{"formula": "Ni2MoO4", "sg": "Fd-3m", "xc": "r2SCAN+U", "shear modulus of elasticity [GPa]": 54, "modulus of elasticity [GPa]": 147}
{"formula": "RuO3 (ruthenium trioxide)", "sg": "P2_12_12", "xc": "r2SCAN+rVV10", "ΔEf [eV/atom]": -0.90}